Calculated properties

According to r2SCAN, YGe3 (space group #63) has an enthalpy of formation of -0.48 eV/atom.
At the r2SCAN+DMFT at 600 K, paramagnetic level, σ-nickel diphosphate shows a maximum instantaneous local moment along a single axis (DMFT) of 1.93 Bohr magnetons, a largest screened local moment along one axis from paramagnetic DMFT of 1.90 Bohr magnetons and a DMFT band gap in the paramagnetic phase of 7.0 eV.
At the r2SCAN+U level, CaCoF5 (space group C2/c) shows a computed min. direct gap of 2.68 eV.
According to PBEsol+DMFT at 600 K with a fixed double counting, Fe7Mn6 (space group #139) (double counting: fixed, bands: pbesol, kelvin: 600) has a percentage of magnetic-ion-derived states at the poorer edge of the DMFT gap Eg, reported as 0 if Eg is zero or set by a wide band of 0.00 % and a DMFT average long-lived local moment per Mn atom of 3.03 Bohr magnetons.
According to PBEsol+DMFT at 600 K with a fixed double counting, Mn2Mg (space group #194) (double counting: fixed, bands: pbesol, kelvin: 600) has a percentage of magnetic-ion-derived states at the poorer edge of the DMFT gap Eg, reported as 0 if Eg is zero or set by a wide band of 0.00 % and a DMFT average long-lived local moment per Mn atom of 3.19 Bohr magnetons.
According to r2SCAN, Al5CoMn (space group #63) has a bulk modulus B of 116 GPa.
At the r2SCAN level, Rb2BaC2O6 (space group #166) shows a density of 3.75 g cm⁻³, an energy relative to competing phases of 25 meV per atom and an atomization energy per atom of 5.37 eV/atom.
At the r2SCAN level, xonotlite (Ca6Si6O19H2) (space group #2) shows a shear elastic modulus of 48 GPa and a Young's modulus E of 119 GPa.
According to r2SCAN, BeZnSi2N4 (space group #82) has a density of 4.18 g cm⁻³, an energy relative to competing phases of 51 meV per atom and an atomization energy per atom of 5.35 eV/atom.
According to r2SCAN, half-Heusler BiNiZr has a density of 9.81 g cm⁻³, an energy relative to competing phases of 88 meV per atom, an atomization energy per atom of 4.58 eV/atom and a density of states at the Fermi energy of 0.65 per eV per atom.
At the r2SCAN level, Ag2Au3 (space group P4/m) shows a fully quasi-harmonic mean linear thermal expansivity at T = 300 K computed with r2SCAN of 21.7 10⁻⁶/K and an absolute ratio of negative- to positive-Grüneisen mode contributions to thermal expansion at 300 K, calculated with r²SCAN of 0.00 %.
According to PBEsol, Ni2La3Ge2 (space group #71) has a magnetization M of 0.00 μB per atom.